{"formula": "indium gallium zinc oxide", "sg": "No. 160", "case": "point defect B_i, ordered structure, +3 charge state", "xc": "DFT (PBEsol)", "distance between B and its nearest O neighbour [Å]": 1.38, "bond-stretching force constant k between B and its nearest O neighbor [eV/Å²]": 25.0, "B–O distance (2nd to 3rd nearest O atoms) [Å]": 1.41, "B–O stretching force constant for the 2nd to 3rd nearest O atoms [eV/Å²]": 19.1, "B–Zn interatomic distance (2 closest Zn neighbours) [Å]": 2.41, "spring constant along the B–Zn axis for each of the 2 nearest Zn atoms [eV/Å²]": 4.7}